1. Au2In6Sn (No. 164): GGA-PBEsol bulk modulus 58 GPa
2. In2GaAlP2As2 (No. 5): GGA-PBEsol bulk modulus 69 GPa
3. HfS2Br2 (No. 12): PET-OMat-S+D3(BJ) (machine-learned potential) bulk modulus 23 GPa
4. YIrZn (No. 63): GGA-PBEsol bulk modulus 130 GPa
5. Lu2SiGeO7 (No. 8): SevenNet-0 (machine-learned potential) bulk modulus 142 GPa
6. Ir3Si2 (P-3m1): GGA-PBEsol bulk modulus 267 GPa
7. Rb3Li3ZnCd2S6 (No. 22): PET-MAD-S 1.6 (machine-learned potential) bulk modulus 28 GPa
8. Sr2MgBi2 (No. 36): r²SCAN bulk modulus 30 GPa
9. SnPbSi4Ge6 (No. 5): GFN1-xTB (tight binding) bulk modulus 71 GPa
10. GaAl7P4As4 (No. 8): PET-MAD-S 1.6+D3(BJ) (machine-learned potential) bulk modulus 76 GPa
11. Na3TeH (Pm-3m): MACE-MPA-0 (machine-learned potential) bulk modulus 28 GPa
12. Rb2PdH4 (No. 139): HISS bulk modulus 14 GPa
13. U3Ga5 (Cmmm): PET-OMat-S (machine-learned potential) bulk modulus 82 GPa
14. Nb2VW (No. 225): PET-OMat-S (machine-learned potential) bulk modulus 192 GPa
15. LaNi2Ga (No. 166): GGA-PBEsol bulk modulus 93 GPa
16. SrMgPd4Sn2 (No. 166): GGA-PBEsol bulk modulus 79 GPa
17. RhNi3 (No. 139): GGA-PBEsol bulk modulus 237 GPa
18. LaYSc6 (P-6m2): GGA-PBEsol bulk modulus 48 GPa
19. Ba3Ta4O12 (Im-3m): HSE bulk modulus 207 GPa
20. NaCdP (No. 216): GGA-PBEsol bulk modulus 51 GPa
21. Rh2Ni3 (No. 71): PET-OMat-S (machine-learned potential) bulk modulus 197 GPa
22. Na2CdBrCl3 (No. 38): PET-OMAD-S (machine-learned potential) bulk modulus 17 GPa
23. FrAgSnCl4F2 (No. 5): HISS bulk modulus 9 GPa
24. Ti2Pt3Cu3 (No. 155): EAM (force field) bulk modulus 174 GPa
25. Mo2WMn6Si3 (No. 12): GGA-PBEsol bulk modulus 282 GPa
26. TiAg2 (No. 191): EAM (force field) bulk modulus 116 GPa
27. KBaMo6Te6 (No. 174): r²SCAN bulk modulus 41 GPa
28. Sc3PtGa2Al3 (No. 189): GGA-PBEsol bulk modulus 110 GPa
29. RuCo4Ni3 (No. 25): GGA-PBEsol bulk modulus 244 GPa
30. SrCd6Zn4 (P-6m2): PET-OMat-S (machine-learned potential) bulk modulus 46 GPa
31. Al3Ga3As2Sb4 (No. 21): SevenNet-l3i5 (machine-learned potential) bulk modulus 53 GPa
32. Cd5S4Se (No. 82): Stillinger-Weber (force field) bulk modulus 59 GPa